{"formula": "m-HfO2", "case": "Mn at the Hf position (Mn_Hf), charge +2, spin 5/2, about C1 symmetry, nucleus: O with 1 Mn at 1.83 Å and 2 Hf at 2.12 to 2.17 Å, 1.83 Å from the atom with the most spin", "xc": "hybrid DFT (HSE06)", "oxygen-17 hyperfine interaction tensor eigenvalue closest to zero [MHz]": -1.92, "intermediate-magnitude principal value of the ¹⁷O hyperfine tensor [MHz]": 5.82, "largest-magnitude principal value of the ¹⁷O hyperfine tensor [MHz]": -10.1, "core spin-polarisation contribution to A_iso(¹⁷O) [MHz]": 2.45}
{"formula": "α-quartz SiO2", "sg": "P3221", "case": "Au at the Si position (Au_Si), charge 0, spin 1/2, about C1 symmetry, nucleus: O with 2 Si at 1.61 to 1.63 Å, 2.46 Å from the atom with the most spin", "xc": "hybrid DFT (HSE06)", "oxygen-17 hyperfine interaction tensor eigenvalue closest to zero [MHz]": 6.45, "intermediate-magnitude principal value of the ¹⁷O hyperfine tensor [MHz]": 6.51, "largest-magnitude principal value of the ¹⁷O hyperfine tensor [MHz]": -13.9, "core spin-polarisation contribution to A_iso(¹⁷O) [MHz]": 5.60}